{"formula": "OsAl", "sg": "Pm-3m, no. 221", "case": "solute Sn atoms, chemical potentials bounded by the elemental phases or spontaneous vacancy formation, competing compounds not considered", "xc": "PBEsol on r²SCAN geometries", "remark": "the same calculation in r2SCAN missed its lab check; this route is in doubt", "equilibrium activation energy Q for diffusion via Os vacancies in the Os-rich limit, measured from its lowest-energy site [eV]": 4.48, "equilibrium activation energy Q for diffusion via Al vacancies in the Os-rich limit, measured from its lowest-energy site [eV]": 5.93, "equilibrium activation energy Q for diffusion via Os vacancies in the Al-rich limit, measured from its lowest-energy site [eV]": 3.64, "equilibrium activation energy Q for diffusion via Al vacancies in the Al-rich limit, measured from its lowest-energy site [eV]": 7.91}